DFT results

Calculations on Zn3PI2Br (space group Pm) with r²SCAN+rVV10 yield a net spin moment of 0.00 μB per atom.
With HSE06+D3, we obtain for Bi$_4$Sb$_2$Se$_3$ (space group P$\bar{3}$m1, #164) a net spin moment of 0.00 μB per atom.
Calculations on a (30$\bar{1}$)-oriented surface of Ho$_3$ONSe$_2$ (space group C2/m, #12) with r²SCAN yield a surface energy σ of 0.74 J m⁻².
Calculations on NiTc$_3$ (space group Pm$\bar{3}$m, #221) with r²SCAN yield a surface energy of the most stable facet and termination of 2.42 J m⁻² and an electron work function for the energetically most favorable surface orientation and termination of 5.18 eV.
Calculations on Sc3SiTe2 (space group R-3m) with r²SCAN yield a net spin moment of 0.00 μB per atom.
With r²SCAN, we obtain for the (110) surface of YAg8 (space group I4/mmm) a surface energy σ of 0.94 J m⁻².
With HSE, we obtain for K$_3$SbTe$_3$ (space group P2$_1$3, #198) a computed lowest direct bandgap of 2.40 eV and a computed E$_{gap}$ with SO coupling of 2.19 eV.
Calculations on In$_2$Mg$_2$Te$_5$ (space group P$\bar{3}$m1, #164) with r²SCAN yield a shear modulus of 12 GPa and a Young's modulus of 31 GPa.